DFT results

| formula | system | method | remark | result |
|---|---|---|---|---|
| decomposition of surface-bound CH3CH2CH2CH2 to surface-bound CH3CH2CH2CH and hydrogen adatom on Rh(100) | - | rev-vdW-DF2 | this method missed its lab check | forward barrier Ea,fwd, referenced to the adsorbed reactant 0.30 eV |
| the reaction SiI2N(CH3)2* → N(CH3)2* + SiI2* on Si/Ti-terminated C54-TiSi2(131) (axes a < b < c) | - | RPBE//rev-vdW-DF2 | an adsorbate has partly split; further bonds break past the saddle | forward barrier Ea,fwd, referenced to the adsorbed reactant 0.52 eV |
| SiH4* → SiH3* + H* step on Si-terminated TaSi2(10-12) at a CH3O precoverage of 7.9 nm⁻² | cell cross-section 1.53 nm^2 | r2SCAN+rVV10//rev-vdW-DF2 | the same calculation in rev-vdW-DF2 missed its lab check on clean surfaces' barriers; the surface itself rearranges; the layer rearranges into a lower form than its reference; an adsorbed state may be short-lived; it may split as it lands; the layer has a lower arrangement that the search missed; counts from the reactant's rearranged layer; the top may be too high, as its layer is in a higher form than the reactant's; the search may have missed a lower arrangement of the layer; may include a further rebuilding of the surface | forward barrier Ea,fwd, referenced to the adsorbed reactant 0.11 eV |
| reaction Cu(P(CH3)3)(Cp)* → Cu(P(CH3)3)* + (Cp)* on Al/Cu-terminated θ-CuAl2(101) | - | optB88-vdW//rev-vdW-DF2 | the same calculation in rev-vdW-DF2 missed its lab check; a bond is so stretched that an adsorbate may be little more than its pieces; the saddle has no imaginary mode on a rigid slab | forward barrier Ea,fwd, referenced to the adsorbed reactant 0.06 eV |
| the reaction Ni(C2H5)Cl* → Ni(C2H4)Cl* + H* on Ni(111) | - | r2SCAN+rVV10//rev-vdW-DF2 | the same calculation in rev-vdW-DF2 missed its lab check | forward barrier Ea,fwd, referenced to the adsorbed reactant 0.69 eV |
| dissociation of adsorbed MoF5 into adsorbed MoF4 and F on Al-precovered Mo(110) (14.3 Al atoms per nm²) | cell cross-section 1.12 nm^2 | rev-vdW-DF2 | this method missed its lab check on clean surfaces' barriers; an adsorbed state may be short-lived; it may split as it lands | forward barrier Ea,fwd, referenced to the adsorbed reactant 0.02 eV |
| the reaction N2H4* → NH2NH* + H* on Ir(211) precovered with 9.1 NH per nm² | 1.09 nm² cell | rev-vdW-DF2 | this method missed its lab check on clean surfaces' barriers; the layer rearranges into a higher form than its reference, and a lower one may exist | forward barrier Ea,fwd, referenced to the adsorbed reactant 1.34 eV; transition-state energy relative to the separately adsorbed products 0.94 eV; ETS(covered) − ETS(clean), both relative to the gas phase 1.51 eV |
| reaction Al(EtCp)(CH3)2* → Al(CH3)2* + (EtCp)* on Al/Ir-terminated IrAl(110) | - | rev-vdW-DF2 | this method missed its lab check; an adsorbate's ring lies on the surface, and has nearly left its metal | forward barrier Ea,fwd, referenced to the adsorbed reactant 0.63 eV |
| the reaction Ru(tmm)(CO)3* → Ru(tmm)(CO)2* + CO* on Ru(10-15) precovered with 8.9 NH per nm² | 1.69 nm² cell, tmm: trimethylenemethane | RPBE//rev-vdW-DF2 | the reactant is unbound in this method, so this means little | forward barrier Ea,fwd, referenced to the adsorbed reactant 0.21 eV |
| reaction Ru(tmm)(CO)3* → Ru(CO)3* + tmm* on Al-terminated RuAl(100) precovered with 6.2 CH3 per nm² | 1.61 nm² cell, tmm: trimethylenemethane | rev-vdW-DF2 | this method missed its lab check on clean surfaces' barriers; a lower path may have been missed; DFT didn't follow the whole path; the saddle is mainly another motion than the bond's breaking | forward barrier Ea,fwd, referenced to the adsorbed reactant 1.50 eV; TS energy vs. gas-phase reactant 0.88 eV |
| the reaction Co(iPr-amd)2* → Co(CH3CH(CH2)NC(CH3)NCH(CH3)CH3)(iPr-amd)* + H* on Co/Si-terminated CoSi(100) precovered with 20.5 Co per nm² | 1.56 nm² cell, iPr-amd: N,N'-diisopropylacetamidinate | RPBE//rev-vdW-DF2 | may include the slab's own magnetism; may be bound too weakly, as this method favours another spin | forward barrier Ea,fwd, referenced to the adsorbed reactant 0.84 eV; TS energy vs. gas-phase reactant 0.35 eV |
| reaction Al(C2H5)I2* → Al(C2H5)I* + I* on Al-terminated D023-ZrAl3(110) | - | rev-vdW-DF2 | this method missed its lab check | forward barrier Ea,fwd, referenced to the adsorbed reactant 0.07 eV; TS energy vs. gas-phase reactant -2.12 eV |
| surface reaction Hf(NH3)I2(ads) → Hf(NH2)(HI)I(ads) on HfN(100) with Hf/N termination | - | rev-vdW-DF2 | this method missed its lab check; only an estimate, as no saddle converged | forward barrier Ea,fwd, referenced to the adsorbed reactant 1.54 eV |
| decomposition of surface-bound SiCl4 to surface-bound SiCl3 and Cl on Si-terminated Mo3Si(110) bearing an Cl precoverage of 7.4 per nm² | cell cross-section 1.35 nm^2 | optB88-vdW//rev-vdW-DF2 | the same calculation in rev-vdW-DF2 missed its lab check on clean surfaces' barriers; the layer rearranges into a higher form than its reference, and a lower one may exist | forward barrier Ea,fwd, referenced to the adsorbed reactant 1.80 eV; TS energy vs. gas-phase reactant 1.33 eV |
| reaction Al(acac)I* → AlI* + acac* on Al-terminated NiAl(100) | acac: acetylacetonate | r2SCAN+rVV10//rev-vdW-DF2 | the same calculation in rev-vdW-DF2 missed its lab check | forward barrier Ea,fwd, referenced to the adsorbed reactant 1.13 eV |
| the reaction SiHCl3* → SiHCl2* + Cl* on Si-terminated IrSi(011) (axes b < a < c) precovered with 2.5 CH2CHCH2 per nm² | 1.57 nm² cell | RPBE//rev-vdW-DF2 | the barrier may be too high, as the path starts above the reactants' lowest state; the layer rearranges into a higher form than its reference, and a lower one may exist; the saddle is mainly another motion than the bond's breaking; further bonds break past the saddle; the reactant is unbound in this method, so this means little | forward barrier Ea,fwd, referenced to the adsorbed reactant 1.26 eV |
| reaction SiH3N(CH3)2* → N(CH3)2* + SiH3* on Ni-terminated δ-Ni2Si(100) (axes b < a < c) precovered with 2.9 CH2CHCH2 per nm² | cell cross-section 1.05 nm^2 | optB88-vdW//rev-vdW-DF2 | the same calculation in rev-vdW-DF2 missed its lab check on clean surfaces' barriers; the layer rearranges into a higher form than its reference, and a lower one may exist; it may split as it lands; the barrier may be too high, as the path starts above the reactants' lowest state | forward barrier Ea,fwd, referenced to the adsorbed reactant 1.03 eV |
| decomposition of surface-bound CH2NCH to surface-bound CHNCH and hydrogen adatom on Pt(111) | - | optB88-vdW//rev-vdW-DF2 | the same calculation in rev-vdW-DF2 missed its lab check | forward barrier Ea,fwd, referenced to the adsorbed reactant 0.83 eV |
| reaction Ni(cyclo[C(CHCH3)CHCHCHCH])(EtCp)* → Ni(EtCp)* + cyclo[C(CHCH3)CHCHCHCH]* on Ni/Si-terminated NiSi(010) (axes b < a < c) | - | r2SCAN+rVV10//rev-vdW-DF2 | the same calculation in rev-vdW-DF2 missed its lab check; an adsorbate's ring lies on the surface, and has nearly left its metal; the surface itself rearranges | forward barrier Ea,fwd, referenced to the adsorbed reactant 0.58 eV |
| SiH3CH3(ads) → CH3(ads) + SiH3(ads) on the Si-terminated (111) surface of NiSi2 at a PF3 precoverage of 1.7 nm⁻² | cell cross-section 1.15 nm^2 | optB88-vdW//rev-vdW-DF2 | the same calculation in rev-vdW-DF2 missed its lab check on clean surfaces' barriers | forward barrier Ea,fwd, referenced to the adsorbed reactant 1.67 eV; TS energy vs. gas-phase reactant 1.25 eV |
| decomposition of chemisorbed or physisorbed SiH2OCH(CH3)2 to surface-bound SiHOCH(CH3)2 and H on Si/Ti-terminated Ti5Si3(0001) | - | r2SCAN+rVV10//rev-vdW-DF2 | the same calculation in rev-vdW-DF2 missed its lab check; run without spin, with rev-vdW-DF2's change with spin added; the program warned about an electronic state; the barrier may be too low, as DFT didn't follow the whole path | forward barrier Ea,fwd, referenced to the adsorbed reactant 0.72 eV |
| cleavage of iodine from surface-bound AlF2I, with AlF2 and I both staying adsorbed, on Ni2Al3(10-11) terminated by aluminum | - | RPBE//rev-vdW-DF2 | - | forward barrier Ea,fwd, referenced to the adsorbed reactant 0.28 eV; TS energy vs. gas-phase reactant -1.75 eV |